DFT results

Task: estimate the DFT (r2SCAN) result for InAlP2 (P-4m2) with 3.12% of the P sites occupied by C (6.8×10²⁰ cm⁻³) (ordered alloy, periodic array of neutral dopants, at the undoped r2SCAN lattice, site symmetry mm2) (remark: not checked against measurements).
Answer: mean nearest-neighbor distance of C 2.120 Å, shortest nearest-neighbor distance of C 2.004 Å, longest nearest-neighbor distance of C 2.236 Å, displacement of C from the lattice site 0.05 Å and mean nearest-neighbor distance of the replaced atom in the undoped host 2.463 Å